Simulation summary

1. BaFeSi2O6 in I4/mmm: r2SCAN+rVV10 energy of formation -2.83 eV/atom
2. KIrO3 in Cmcm: DFT-r2SCAN volume 12.9 Å³/atom
3. La2NiZn5 in Amm2: DFT-PBE bulk modulus 67 GPa
4. PNH3Br3 in P-1: r2SCAN+D4 energy of formation -0.42 eV/atom
5. CsRbCuP in Ama2: DFT-r2SCAN volume 31.3 Å³/atom
6. Ba2TiOF6 in Cc: DFT-r2SCAN calculated least direct gap 4.45 eV
7. KCuMoS4 in I-4: DFT-r2SCAN density 3.11 g/cm³, energy above competing phases 11 meV/atom, cohesive energy 4.01 eV/atom
8. Rb2Sn2O3 in R-3m: a fit to the RPA's screening (on r2SCAN's bands) inverse range of the screening 1.19 Å⁻¹
9. BaAuSn2Ge in I4mm: DFT-PBE net moment 0.00 μB/atom
10. LiBaP7 in R3m: DFT-r2SCAN density 2.44 g/cm³, energy above competing phases 113 meV/atom, cohesive energy 3.48 eV/atom
11. monoclinic gallium sesquioxide: r2SCAN+rVV10 energy of formation -2.15 eV/atom; vs experimental value: formation enthalpy = -1080 kJ/mol, or -2.24 eV/atom (298 K)
12. Ra2PbSn2S5 in P-1: r2SCAN+rVV10 density 6.06 g/cm³, energy above competing phases 18 meV/atom, cohesive energy 4.16 eV/atom